Relaxed structures from a DFT study of randomly placed Zr atoms on Sc sites in Al3Sc (Pm-3m); 12.0 per 100 lattice sites, or 48% of the Sc sites

They can include metastable forms, forms that only their symmetry keeps from distorting, and reference structures, such as a clean host or a free molecule. Many lattices were held, and may come from another functional. Learned potentials proposed many of the starting structures, and made any amorphous part.

A periodic cell (156 Al, 27 Sc and 25 Zr atoms), relaxed in PBEsol with the lattice free:
208
Lattice="0.0003 8.1467 -12.2178 -0.0008 12.2221 8.1465 16.2718 -0.0006 -0.0007" pbc="T T T"
Al 2.032 8.147 -10.187
Al 6.093 8.148 -10.184
Al 10.179 8.148 -10.179
Al 14.239 8.146 -10.182
Al 4.072 10.189 -10.19
Al 8.136 10.185 -10.183
Al 12.198 10.169 -10.18
Al 16.27 10.174 -10.191
Al 2.029 6.108 -8.144
Al 6.102 6.09 -8.146
Al 10.172 6.109 -8.145
Al 14.242 6.126 -8.146
Sc 0.005 8.15 -8.146
Zr 4.074 8.147 -8.138
Zr 8.13 8.148 -8.15
Sc 12.199 8.145 -8.143
Al 2.035 10.189 -8.143
Al 6.092 10.196 -8.147
Al 10.179 10.176 -8.147
Al 14.238 10.166 -8.143
Sc 4.068 12.221 -8.147
Zr 8.139 12.219 -8.143
Zr 12.207 12.225 -8.146
Zr 16.267 12.221 -8.144
Al 2.035 14.251 -8.144
Al 6.097 14.25 -8.145
Al 2.039 4.072 -6.1
Al 10.175 4.072 -6.107
Al 14.236 4.071 -6.092
Al 0.001 6.116 -6.102
Al 4.068 6.091 -6.112
Al 8.134 6.105 -6.108
Al 12.204 6.115 -6.103
Al 2.024 8.147 -6.108
Al 6.106 8.147 -6.106
Al 14.242 8.148 -6.105
Al 10.173 8.15 -6.104
Al 0 10.176 -6.102
Al 4.069 10.201 -6.106
Al 8.135 10.18 -6.105
Al 12.201 10.171 -6.109
Al 2.036 12.219 -6.101
Al 6.093 12.223 -6.106
Al 10.171 12.224 -6.108
Al 14.241 12.221 -6.101
Al 4.069 14.239 -6.104
Al 8.138 14.256 -6.104
Al 12.201 14.258 -6.105
Al 16.267 14.262 -6.101
Al 2.016 16.295 -6.108
Al 6.106 16.294 -6.101
Al 10.163 16.292 -6.101
Al 14.257 16.292 -6.108
Sc 0 4.072 -4.077
Sc 4.075 4.08 -4.068
Zr 8.136 4.067 -4.07
Sc 12.199 4.074 -4.073
Al 2.028 6.098 -4.073
Al 6.106 6.108 -4.074
Al 10.173 6.122 -4.072
Al 14.239 6.114 -4.071
Sc 0.007 8.148 -4.066
Zr 4.068 8.146 -4.08
Sc 8.13 8.149 -4.076
Sc 12.204 8.15 -4.073
Al 2.032 10.194 -4.07
Al 6.101 10.185 -4.073
Al 10.169 10.165 -4.074
Al 14.242 10.173 -4.071
Sc 4.074 12.222 -4.066
Zr 8.141 12.221 -4.071
Zr 12.199 12.224 -4.072
Sc 16.266 12.219 -4.076
Al 2.026 14.248 -4.072
Al 6.103 14.26 -4.072
Al 10.159 14.267 -4.074
Al 14.253 14.258 -4.072
Sc 0.001 16.296 -4.065
Zr 4.066 16.296 -4.079
Sc 8.135 16.294 -4.078
Zr 12.204 16.29 -4.073
Al 2.024 18.343 -4.071
Al 6.105 18.329 -4.072
Al 10.167 18.332 -4.073
Al 14.245 18.343 -4.072
Sc 4.073 20.363 -4.067
Al 2.033 12.222 -2.051
Al 16.268 14.255 -2.052
Al -0.001 2.037 -2.039
Al 4.073 2.032 -2.037
Al 8.135 2.031 -2.038
Al 12.199 2.029 -2.046
Al 2.032 4.075 -2.035
Al 6.091 4.073 -2.032
Al 10.182 4.071 -2.042
Al 14.241 4.075 -2.045
Al 0.002 6.101 -2.041
Al 4.067 6.108 -2.029
Al 8.134 6.126 -2.035
Al 12.204 6.118 -2.044
Al 2.037 8.15 -2.04
Al 6.104 8.147 -2.028
Al 10.167 8.15 -2.035
Al 14.236 8.151 -2.047
Al -0.001 10.185 -2.049
Al 4.066 10.18 -2.041
Al 8.136 10.165 -2.034
Al 12.206 10.169 -2.038
Al 6.102 12.223 -2.038
Al 10.168 12.223 -2.033
Al 14.242 12.221 -2.046
Al 4.064 14.263 -2.041
Al 8.138 14.275 -2.036
Al 12.204 14.261 -2.04
Al 2.03 16.294 -2.041
Al 6.108 16.295 -2.031
Al 10.157 16.294 -2.036
Al 14.246 16.293 -2.046
Al -0.002 18.343 -2.038
Al 4.066 18.329 -2.034
Al 8.135 18.318 -2.035
Al 12.201 18.342 -2.038
Zr 8.136 0.004 0.002
Sc 12.199 0 -0.001
Al 2.036 2.037 0
Al 6.083 2.039 0.001
Al 10.182 2.027 0.001
Al 14.241 2.026 -0.001
Sc 4.072 4.075 -0.001
Zr 8.141 4.071 -0.003
Zr 12.199 4.074 0.003
Sc 16.267 4.075 0.006
Al 2.036 6.102 -0.001
Al 6.095 6.118 0.002
Al 10.171 6.129 0.005
Al 14.241 6.113 0.002
Sc 8.135 8.15 0.006
Sc 12.211 8.146 0.001
Zr 0.001 8.154 -0.002
Sc 4.061 8.153 -0.001
Al 2.038 10.186 0
Al 6.098 10.173 0.002
Al 10.175 10.169 0.003
Al 14.234 10.181 0
Zr 0.002 12.22 0.002
Zr 4.07 12.222 -0.001
Zr 8.134 12.221 -0.002
Zr 12.203 12.226 -0.002
Al 2.037 14.263 0
Al 6.097 14.275 0.001
Al 10.168 14.266 0
Al 14.241 14.254 -0.002
Sc 4.061 16.293 -0.005
Sc 8.141 16.294 0.006
Zr 12.21 16.292 -0.004
Zr 16.266 16.29 0
Al 2.038 4.074 2.028
Al 6.091 4.074 2.031
Al 10.173 4.075 2.035
Al 14.24 4.075 2.03
Al 4.068 6.107 2.028
Al 8.138 6.112 2.026
Al 12.202 6.12 2.029
Al 16.269 6.109 2.03
Al 2.038 8.149 2.041
Al 6.094 8.148 2.025
Al 10.171 8.145 2.024
Al 14.239 8.148 2.04
Al 4.067 10.181 2.038
Al 8.135 10.18 2.032
Al 12.202 10.181 2.036
Al 6.094 12.221 2.035
Al 10.176 12.219 2.037
Al 4.065 14.269 2.047
Al 8.136 14.267 2.036
Al 6.095 16.295 2.03
Al 0 10.183 2.054
Al 2.039 12.223 2.053
Al 14.233 12.221 2.053
Al -0.001 14.26 2.056
Al 12.203 14.259 2.053
Al 10.166 6.113 4.074
Al 14.246 6.119 4.074
Sc 0.001 8.142 4.067
Zr 4.074 8.148 4.083
Zr 8.135 8.147 4.073
Zr 12.198 8.145 4.078
Al 2.026 10.191 4.073
Al 6.098 10.186 4.073
Al 10.171 10.185 4.073
Al 14.245 10.188 4.073
Sc 0 12.224 4.071
Sc 4.073 12.215 4.066
Zr 8.135 12.222 4.073
Sc 12.198 12.213 4.072
Al 2.041 14.261 4.072
Al 6.083 14.261 4.075
Al 10.184 14.257 4.075
Al 14.233 14.256 4.07
Al -0.002 10.188 6.107
Al 4.068 10.202 6.111
Al 8.135 10.188 6.117
Al 12.199 10.196 6.113
Al 2.035 12.222 6.109
Al 6.086 12.222 6.112
Al 10.179 12.22 6.111
Al 14.239 12.219 6.106
Sc -0.002 12.221 8.144

A periodic cell (156 Al, 27 Sc and 25 Zr atoms), relaxed in PBEsol with the lattice free:
208
Lattice="-12.2213 -8.1538 -4.0494 -8.1539 4.0496 12.2218 -4.0491 12.2206 -8.1532" pbc="T T T"
Al -14.239 4.068 -10.183
Al -12.197 6.102 -10.183
Al -14.242 2.03 -8.131
Zr -16.276 4.058 -8.13
Zr -12.202 4.069 -8.129
Al -14.247 6.105 -8.134
Al -10.164 6.103 -8.138
Zr -12.195 8.14 -8.141
Zr -8.13 8.143 -8.14
Al -6.077 10.18 -8.145
Al -12.209 -2.039 -6.077
Al -14.245 -0.006 -6.075
Al -10.184 -0.002 -6.088
Al -16.28 2.021 -6.072
Al -12.208 2.023 -6.088
Al -8.139 2.039 -6.092
Al -18.316 4.057 -6.072
Al -14.25 4.064 -6.092
Al -10.161 4.07 -6.096
Al -16.272 6.107 -6.089
Al -12.202 6.107 -6.103
Al -8.134 6.096 -6.102
Al -14.248 8.135 -6.098
Al -10.167 8.14 -6.101
Al -6.079 8.146 -6.119
Al -8.127 10.176 -6.112
Al -4.055 10.182 -6.133
Al -6.079 12.214 -6.121
Sc -12.209 -4.084 -4.06
Al -14.25 -2.053 -4.054
Al -10.196 -2.04 -4.061
Sc -16.285 -0.015 -4.054
Sc -12.208 -0.004 -4.056
Zr -8.14 -0.01 -4.064
Al -18.322 2.02 -4.057
Al -14.252 2.02 -4.061
Al -10.175 2.032 -4.066
Al -6.092 2.044 -4.066
Sc -16.274 4.058 -4.063
Zr -12.209 4.07 -4.068
Sc -8.14 4.066 -4.068
Sc -4.056 4.076 -4.071
Al -18.314 6.093 -4.057
Al -14.257 6.096 -4.064
Al -10.156 6.097 -4.072
Al -6.091 6.094 -4.073
Al -2.03 6.108 -4.076
Sc -16.271 8.131 -4.057
Zr -12.199 8.129 -4.067
Zr -8.128 8.143 -4.076
Zr -4.057 8.148 -4.076
Al -10.167 10.177 -4.075
Al -6.087 10.174 -4.078
Zr -8.12 12.205 -4.08
Al -12.222 -6.11 -2.021
Al -14.252 -4.089 -2.022
Al -10.197 -4.08 -2.022
Al -16.29 -2.06 -2.023
Al -12.214 -2.057 -2.032
Al -8.144 -2.045 -2.027
Al -14.252 -0.012 -2.033
Al -10.187 -0.008 -2.03
Al -6.097 -0.007 -2.038
Al -16.284 2.025 -2.029
Al -12.211 2.031 -2.03
Al -8.141 2.034 -2.043
Al -4.069 2.037 -2.041
Al -18.317 4.055 -2.033
Al -14.254 4.06 -2.017
Al -10.173 4.063 -2.033
Al -6.095 4.065 -2.043
Al -2.033 4.074 -2.027
Al -20.351 6.093 -2.025
Al -16.277 6.082 -2.029
Al -12.208 6.087 -2.022
Al -8.138 6.097 -2.035
Al -4.062 6.098 -2.028
Al -18.314 8.127 -2.03
Al -14.251 8.129 -2.035
Al -10.16 8.133 -2.028
Al -6.097 8.138 -2.025
Al -16.274 10.172 -2.036
Al -12.201 10.175 -2.043
Al -8.132 10.172 -2.023
Al -10.159 12.204 -2.041
Al -14.256 -6.109 0.023
Sc -16.292 -4.088 0.024
Sc -12.218 -4.083 0.019
Al -14.251 -2.067 0.019
Al -10.19 -2.048 0.013
Al -6.113 -2.042 0.011
Zr -16.283 -0.018 0.021
Zr -12.219 -0.014 0.015
Zr -8.145 -0.008 0.005
Zr -4.075 -0.01 0.009
Sc -0.006 0.001 0.003
Al -18.321 2.015 0.023
Al -14.249 2.039 0.014
Al -10.185 2.026 0.008
Al -6.101 2.034 0.005
Al -2.031 2.044 0.002
Zr -20.357 4.05 0.022
Sc -16.291 4.053 0.016
Sc -12.205 4.056 0.005
Zr -8.139 4.058 0.005
Sc -4.074 4.063 0
Al -22.396 6.096 0.023
Al -18.315 6.089 0.019
Al -14.245 6.071 0.009
Al -10.173 6.096 0.002
Al -6.098 6.101 0
Sc -20.347 8.121 0.016
Zr -16.274 8.126 0.014
Zr -12.212 8.135 0.001
Sc -8.136 8.129 -0.003
Al -18.312 10.159 0.015
Al -14.247 10.174 0.006
Al -10.155 10.163 -0.001
Zr -12.201 12.196 0.001
Sc -8.138 12.207 -0.004
Al -10.164 14.251 -0.005
Al -18.33 -0.02 2.05
Al -20.359 2.005 2.048
Al -16.292 2.026 2.048
Al -4.074 2.043 2.043
Al -22.405 4.048 2.045
Al -18.318 4.05 2.046
Al -14.243 4.055 2.039
Al -6.102 4.059 2.048
Al -20.357 6.093 2.045
Al -16.288 6.075 2.042
Al -12.215 6.083 2.045
Al -8.142 6.101 2.047
Al -18.324 8.122 2.04
Al -14.239 8.125 2.048
Al -10.168 8.129 2.047
Al -6.105 8.133 2.029
Al -16.281 10.166 2.043
Al -8.137 10.161 2.027
Al -14.239 12.196 2.043
Al -10.166 12.201 2.038
Al -12.206 14.244 2.037
Al -16.298 -6.121 2.066
Al -14.257 -4.089 2.062
Al -16.294 -2.072 2.059
Al -12.222 -2.062 2.061
Al -8.145 -2.044 2.056
Al -14.25 -0.017 2.059
Al -10.184 -0.014 2.062
Al -6.118 -0.015 2.054
Al -12.22 2.031 2.056
Al -8.144 2.021 2.06
Al -10.185 4.058 2.056
Al -12.211 10.162 2.051
Sc -16.3 -4.092 4.097
Al -18.337 -2.075 4.095
Al -14.254 -2.065 4.092
Al -10.194 -2.043 4.087
Zr -20.363 -0.022 4.097
Zr -16.297 -0.019 4.091
Sc -12.227 -0.017 4.08
Sc -8.145 -0.017 4.084
Al -18.331 2.016 4.093
Al -14.243 2.02 4.089
Al -10.187 2.019 4.08
Al -6.111 2.03 4.076
Zr -20.362 4.046 4.084
Zr -16.291 4.051 4.091
Sc -12.221 4.055 4.084
Sc -8.145 4.057 4.073
Al -18.327 6.083 4.086
Al -14.24 6.084 4.082
Al -10.178 6.094 4.078
Al -6.111 6.091 4.075
Zr -16.287 8.121 4.076
Sc -12.218 8.123 4.074
Sc -8.134 8.135 4.077
Al -14.236 10.16 4.076
Al -10.179 10.153 4.074
Sc -12.204 12.198 4.071
Al -18.339 -4.096 6.138
Al -20.371 -2.076 6.137
Al -16.298 -2.071 6.131
Al -18.337 -0.024 6.134
Al -14.246 -0.02 6.124
Al -10.197 -0.022 6.11
Al -16.297 2.012 6.127
Al -12.227 2.012 6.121
Al -8.15 2.026 6.111
Al -14.239 4.048 6.125
Al -10.186 4.054 6.114
Al -6.113 4.062 6.109
Al -12.219 6.089 6.118
Al -8.143 6.084 6.104
Al -14.241 8.122 6.125
Al -10.185 8.13 6.101
Al -12.21 10.151 6.102
Sc -8.15 4.053 8.149
Al -18.342 -2.078 8.17
Zr -16.3 -0.021 8.163
Sc -12.224 -0.028 8.163
Al -14.241 2.008 8.162
Al -10.192 2.019 8.157
Sc -12.224 4.049 8.157
Al -10.185 6.084 8.152
Al -14.259 -0.028 10.188
Al -12.23 2.01 10.182
Al -10.185 4.049 10.183

A periodic cell (156 Al, 27 Sc and 25 Zr atoms), relaxed in PBEsol with the lattice free:
208
Lattice="-4.0736 12.2343 0.0007 0.0013 -0.0004 -16.2663 -16.2962 -4.0787 0.0012" pbc="T T T"
Al -10.178 -2.045 -16.264
Zr -8.146 0.004 -16.261
Al -10.184 2.036 -16.263
Zr -12.218 4.072 -16.261
Zr -8.146 4.073 -16.263
Al -14.257 6.119 -16.263
Al -10.184 6.128 -16.262
Sc -12.223 8.156 -16.262
Sc -8.146 8.158 -16.261
Al -10.186 10.184 -16.262
Al -16.297 -2.035 -14.237
Al -12.221 -2.038 -14.219
Al -14.26 0 -14.231
Al -10.187 0.004 -14.224
Al -6.103 0.001 -14.226
Al -2.038 0.001 -14.229
Al -16.292 2.043 -14.241
Al -12.216 2.032 -14.226
Al -8.146 2.034 -14.226
Al -4.075 2.033 -14.226
Al -18.331 4.078 -14.23
Al -14.269 4.078 -14.231
Al -10.183 4.076 -14.235
Al -6.106 4.076 -14.234
Al -2.031 4.076 -14.243
Al -16.293 6.107 -14.224
Al -12.22 6.126 -14.239
Al -8.15 6.124 -14.244
Al -4.076 6.135 -14.241
Al -18.328 8.157 -14.223
Al -14.259 8.156 -14.227
Al -10.185 8.153 -14.246
Al -6.103 8.153 -14.237
Al -12.222 10.186 -14.232
Al -8.149 10.191 -14.232
Al -4.073 10.179 -14.226
Zr -16.295 -4.072 -12.199
Al -14.242 -2.032 -12.2
Al -10.197 -2.044 -12.199
Zr -16.3 -0.005 -12.198
Sc -12.218 0.003 -12.203
Zr -8.148 -0.002 -12.2
Sc -4.072 0 -12.202
Al -14.258 2.036 -12.199
Al -10.189 2.035 -12.202
Al -6.103 2.037 -12.203
Al -2.046 2.036 -12.202
Al -18.328 2.054 -12.197
Sc -16.29 4.072 -12.197
Zr -12.218 4.081 -12.203
Zr -8.144 4.081 -12.202
Zr -4.07 4.081 -12.205
Al -18.324 6.104 -12.196
Al -14.271 6.118 -12.198
Al -10.183 6.114 -12.2
Al -6.106 6.123 -12.2
Zr -8.151 8.149 -12.2
Sc -16.298 8.155 -12.204
Zr -12.213 8.155 -12.192
Sc -4.079 8.153 -12.193
Al -10.174 10.198 -12.197
Al -6.113 10.19 -12.197
Al -16.296 -2.036 -10.155
Al -12.219 -2.039 -10.167
Al -8.145 -2.039 -10.169
Al -14.248 0 -10.157
Al -10.2 0.001 -10.165
Al -6.099 -0.002 -10.173
Al -2.045 0.002 -10.173
Al -16.296 2.041 -10.153
Al -12.219 2.034 -10.156
Al -8.147 2.041 -10.162
Al -4.075 2.041 -10.168
Al -18.325 4.078 -10.169
Al -14.265 4.079 -10.156
Al -10.184 4.078 -10.153
Al -6.108 4.076 -10.157
Al -2.04 4.077 -10.152
Al -16.296 6.116 -10.167
Al -12.221 6.11 -10.155
Al -4.076 6.12 -10.155
Al -18.315 8.156 -10.164
Al -14.278 8.156 -10.167
Al -10.174 8.155 -10.153
Al -6.112 8.158 -10.163
Al -8.15 10.196 -10.172
Al -4.075 10.19 -10.175
Al -8.15 6.113 -10.147
Al -14.245 -2.036 -8.13
Al -10.201 -2.038 -8.132
Sc -16.295 -0.005 -8.133
Sc -12.218 -0.002 -8.131
Zr -8.141 -0.004 -8.138
Zr -4.075 0 -8.132
Al -18.328 2.034 -8.13
Al -14.256 2.04 -8.131
Al -10.191 2.043 -8.134
Al -6.109 2.047 -8.135
Al -2.04 2.049 -8.133
Sc -16.299 4.08 -8.132
Sc -12.22 4.08 -8.136
Sc -8.146 4.071 -8.136
Sc -4.076 4.075 -8.133
Al -18.313 6.119 -8.128
Al -14.267 6.111 -8.133
Al -10.175 6.112 -8.136
Al -6.121 6.113 -8.132
Sc -16.292 8.155 -8.131
Zr -12.222 8.159 -8.136
Sc -8.146 8.163 -8.138
Zr -4.072 8.161 -8.127
Al -10.174 10.189 -8.135
Al -6.122 10.191 -8.132
Zr -4.08 12.229 -8.133
Al -16.296 -2.036 -6.108
Al -12.222 -2.04 -6.095
Al -14.25 -0.002 -6.106
Al -10.192 0 -6.089
Al -6.107 0 -6.084
Al -2.046 0.002 -6.096
Al -16.299 2.04 -6.11
Al -12.224 2.042 -6.099
Al -8.147 2.044 -6.093
Al -4.073 2.045 -6.097
Al -18.316 4.077 -6.102
Al -14.26 4.077 -6.099
Al -10.183 4.078 -6.097
Al -6.119 4.078 -6.103
Al -2.037 4.079 -6.116
Al -16.3 6.115 -6.094
Al -12.222 6.11 -6.096
Al -8.146 6.113 -6.105
Al -4.073 6.112 -6.112
Al -18.315 8.155 -6.1
Al -14.268 8.156 -6.088
Al -10.175 8.157 -6.093
Al -6.13 8.159 -6.103
Al -12.221 10.193 -6.085
Al -8.146 10.189 -6.088
Al -4.074 10.198 -6.095
Al -14.248 -2.035 -4.063
Al -10.188 -2.041 -4.065
Zr -16.3 -0.004 -4.065
Sc -12.226 0 -4.061
Sc -8.147 -0.001 -4.068
Sc -4.068 0.003 -4.067
Zr 0 0.004 -4.068
Al -18.322 2.046 -4.066
Al -14.257 2.044 -4.065
Al -10.186 2.04 -4.06
Al -6.114 2.036 -4.063
Al -2.043 2.038 -4.066
Sc -16.299 4.072 -4.066
Sc -12.222 4.079 -4.062
Sc -8.143 4.079 -4.062
Zr -4.068 4.083 -4.062
Al -18.317 6.113 -4.065
Al -14.263 6.114 -4.065
Al -10.183 6.118 -4.065
Al -6.123 6.117 -4.065
Sc -16.301 8.157 -4.06
Sc -12.221 8.156 -4.071
Sc -8.143 8.153 -4.065
Zr -4.075 8.156 -4.072
Al -10.18 10.192 -4.068
Al -6.123 10.192 -4.067
Al -10.181 0.001 -2.051
Al -8.147 2.036 -2.051
Al -16.298 -2.036 -2.029
Al -12.225 -2.039 -2.046
Al -14.262 -0.002 -2.032
Al -6.112 0.003 -2.049
Al -2.042 0.002 -2.035
Al -16.297 2.044 -2.022
Al -12.221 2.039 -2.046
Al -4.073 2.034 -2.043
Al -18.323 4.079 -2.023
Al -14.263 4.078 -2.04
Al -10.183 4.076 -2.046
Al -6.119 4.078 -2.038
Al -2.029 4.077 -2.02
Al -16.298 6.109 -2.04
Al -12.222 6.124 -2.039
Al -8.146 6.126 -2.035
Al -4.074 6.129 -2.024
Al -18.328 8.155 -2.036
Al -14.252 8.157 -2.043
Al -10.186 8.155 -2.036
Al -6.119 8.157 -2.027
Al -12.224 10.186 -2.043
Al -8.145 10.187 -2.041
Al -4.073 10.187 -2.035
Al -14.259 -2.029 0.001
Sc -16.295 -0.006 0.001
Zr -12.215 -0.001 0.001
Zr -4.075 0.003 0
Al -18.324 2.049 0
Al -14.27 2.035 0.002
Al -6.113 2.034 0.002
Al -2.031 2.041 0.001
Sc -16.291 4.082 0.003
Zr -4.079 4.073 0
Al -18.326 6.101 0
Al -6.114 6.13 0
Zr -16.299 8.16 0.002
Sc -4.074 8.159 -0.004
Al -6.114 10.185 -0.001
Zr -4.072 12.232 0.001
